Calculations on the etch step *SnF + HCl(g) → *SnF-Cl + H (on 1 F) (HCl splitting its H-Cl bond) on (110)-oriented rutile SnO2 whose fluorinated surface holds 4.7 terminal and 4.7 bridging F ligands per square nanometre (1.29 nm² cell) with r2SCAN+rVV10 (remark: sensitive to the slab's thickness) yield a r(Sn-Cl) at the TS, bond formed of 2.70 Å, a r(Cl-H) at the TS, bond broken of 1.39 Å and a lower bound on the imaginary frequency of the transition state of 78 cm-1.